Calculated properties

DFT (PBE) gives orthorhombic KLaHf2O6 (potassium lanthanum hafnium oxide) in Pmm2 an average electron effective mass of 0.71 m_0. DFT (PBEsol) gives TiNbSiGe in Pmmm (+2% uniaxial strain along [001]) a density of states within about 0.2 eV of the Fermi energy of 0.570 states/eV per atom, a strain energy of 2.703 meV per atom and a uniaxial stress σ (positive in tension) of 2.844 GPa. DFT (PBE) gives a 2D slab of Hf3ZrSe8 (hafnium zirconium selenide) a hole eff. mass (directional harmonic avg.) of 0.180 m_0. DFT (PBE) predicts that rhombohedral NaLiTaNbO6 in R3 (+2.4% biaxial strain in the (0001) plane) has a unit-cell parameter a of 5.518 angstrom, a cell parameter along the c axis of 13.77 angstrom, a crystallographic density Dx of 5.483 g/cm³, a mean nearest-neighbor separation of 1.993 angstrom, a minimum first-shell coordination distance d_min of Li of 2.211 angstrom and a longest Li bond length in the first coordination shell of 2.392 angstrom. DFT (PBE) gives hexagonal Sr3GaPO7 in P63mc (remark: doubtful) a hole eff. mass (directional harmonic avg.) of 3.210 m_0. DFT (PBEsol) predicts that HfZr5N6 in C2/m (+1% uniaxial strain along [010]) has a volume per atom of 11.8 A^3/atom. DFT (PBE) gives monoclinic OsRuAs4 (osmium ruthenium arsenide) in P2/m (-0.75% uniaxial strain along [001]) a strain energy of 1.131 meV per atom and a uniaxial stress σ (positive in tension) of -2.698 GPa. DFT (PBE) gives cubic Sc3BSn in Pm-3m (on the lattice of Sc3BPb) a lowest ω_opt(Γ) (< 0 if imaginary) of 118.3 cm⁻¹. PET-OMat-S+D3(BJ) (machine-learned potential) predicts that zinc-blende gallium(III) antimonide in F-43m (+0.75% biaxial strain in the (110) plane) has a volume per atom of 29.1 A^3/atom. DFT (PBE) gives KMg2Ga in F-43m a density of states within about 0.2 eV of the Fermi energy of 0.554 states/eV per atom and a mean carrier speed at the Fermi energy of 6.069 10⁵ m/s. DFT-LDA gives hexagonal AlB5P6 in P-62m (remark: doubtful) a density of states within about 0.4 eV of the Fermi energy of 0.065 states/eV per atom. PET-OMat-S (machine-learned potential) gives hexagonal TaNbC2 (tantalum niobium carbide) in P-6m2 a volume per atom of 11.7 A^3/atom. WC gives ZrPt in Pm-3m a density of states within about 0.2 eV of the Fermi energy of 0.986 states/eV per atom and a mean carrier speed at the Fermi energy of 5.708 10⁵ m/s. DFT (PBEsol) predicts that monoclinic NbMoPt4Si6 (niobium molybdenum platinum silicide) in Pm (-1% uniaxial strain along [010]) has a volume per atom of 14.7 A^3/atom. Experiment gives MnAu (Pm-3m) a = 3.255 Å (β, CsCl type). DFT-LDA predicts that MnAu in Pm-3m has a crystallographic density Dx of 14.17 g/cm³, a mean nearest-neighbor separation of 2.677 angstrom, a unit-cell parameter a of 3.091 angstrom and an average Au-site bond length (8 nearest neighbors) of 2.677 angstrom. PET-OMAD-S (machine-learned potential) predicts that rhombohedral PbZnSe2 (lead zinc selenide) in R-3m has a lowest ω_opt(Γ) (< 0 if imaginary) of 38.27 cm⁻¹.